formula  symmetry  functional  result  experiment
HfW4Re3Os2  P4/mmm  DFT-r2SCAN  magnetic moment 0.00 μB/atom  -
MnRhO3  Cc  r2SCAN+U  magnetic moment 0.80 μB/atom  -
SrPt2Al3  P6/mmm  DFT-r2SCAN  density 8.22 g/cm³; energy above competing phases 128 meV/atom; cohesive energy 4.87 eV/atom; states at Fermi level 0.59 per eV per atom  -
PdPtSi  I-4m2  DFT-PBE  density 11.62 g/cm³; cohesive energy 5.29 eV/atom; states at Fermi level 0.33 per eV per atom  -
Heusler Cu2CoSn  -  DFT-PBEsol  density 9.50 g/cm³; states at Fermi level 0.66 per eV per atom  -
Cs2RhOCl5  Cmcm  r2SCAN+rVV10  spin polarisation of a current along its best direction 0.0 %; largest altermagnetic splitting 0.00 eV; mean altermagnetic splitting 0.000 eV  -
Zr2Te  P4/nmm  r2SCAN+D4  density 6.90 g/cm³; energy above competing phases 78 meV/atom; states at Fermi level 0.43 per eV per atom  -
beta-stannous selenide  -  r2SCAN+rVV10  formation energy -0.46 eV/atom  formation enthalpy -94.5 kJ/mol (β, 298 K)
LiSr3LaFeO8  Amm2  r2SCAN+U  largest atomic moment 2.60 μB; magnetisation 0.25 T; size of the spin polarisation at Fermi level 100 %; lead of parallel spins over the best other order 0.0 meV per magnetic atom  -
dolomite-type barium titanium borate  R-3  DFT-r2SCAN  bulk modulus 106 GPa  -
cobalt(IV) fluoride  P21/c  r2SCAN+U  formation energy -1.69 eV/atom  -
W2HBr5  Ama2  r2SCAN+U+rVV10  volume 28.2 Å³/atom  -
Tl2CuF4  Cmce  DFT-r2SCAN  density 7.68 g/cm³; energy above competing phases -9 meV/atom; cohesive energy 3.56 eV/atom  -
Sc3Cu4Si4  Immm  PBEsol, Reuss's bound at 300 K  Reuss bulk modulus at 300 K by PBEsol 125.6 GPa  -
FrCsSe2  R3m  DFT-r2SCAN  formation energy -1.05 eV/atom  -
Co2Pt2Zn  Immm  DFT-PBE  formation energy -0.20 eV/atom  -